Compound  Symmetry  Functional  Result
Sr$_{3}$IrO$_{6}$  #206  HSE06  calculated lowest direct bandgap 2.21 eV
La$_{4}$Sn$_{2}$NF  #31  r²SCAN  density 5.92 g/cc; energy above the convex hull of competing phases 111 meV per atom; crystal binding energy relative to isolated atoms 5.08 eV/atom; total density of states (TDOS) at E$_{F}$ 0.14 per eV per atom
K$_{9}$HC$_{13}$O(OH)$_{8}$  #1  r²SCAN+rVV10  bulk modulus K 39 GPa
La$_{4}$Si$_{4}$O$_{13}$  #7  r²SCAN  density 4.75 g/cc; energy above the convex hull of competing phases 28 meV per atom; crystal binding energy relative to isolated atoms 6.80 eV/atom